With r2SCAN+rVV10 on rescaled PBEsol geometries, we obtain for a foreign Ga atom on the (100) crystal face of copper (Cu) (space group Fm-3m) ((9 -1 1) vicinal without reconstruction, 11.4 Å wide terraces separated by steps running along [011], Ga–Ga spacing 7.6 Å parallel to the steps) (remark: this method missed its lab check) a terrace-to-step segregation energy (lowest-energy site on each, positive for enrichment at steps) of 0.07 eV, a change in step line energy upon Ga segregation from the terrace to the step edge of -9 meV/Å, a log10 enrichment factor of the preferred step site over the preferred terrace site from dilute-limit Boltzmann statistics at 25 °C of 1.2, a log10 enrichment factor of the preferred step site over the preferred terrace site from dilute-limit Boltzmann statistics at 200 °C of 0.8 and a log10 enrichment factor of the preferred step site over the preferred terrace site from dilute-limit Boltzmann statistics at 400 °C of 0.5.